Computed values

D019 Fe3Ga, Ag at the Fe position, x_Ag = 8.33% by hybrid DFT (HSE06) => density of states within about 0.4 eV of the Fermi energy 0.358 states/eV per atom, DOS spin polarization near EF -34.54 %, cell spin magnetic moment 30.64 Bohr magnetons, largest single-site spin moment (m_max) 3.026 Bohr magnetons
SrRh2SiAs (No. 107) by SevenNet-0 (machine-learned potential) => ΔHf -0.89 eV/atom
Sc2Au3In(10-10) surface (No. 164), d_slab = 8.2 Å by hybrid DFT (HSE06) => calculated band gap Eg 0.00 eV
NiCu11Sn4 (No. 25), neutral antisite Sn on the Cu sublattice (site 2 of 6), periodic cell with 32 atoms by AM05 => density of states within about 0.4 eV of the Fermi energy 0.270 states/eV per atom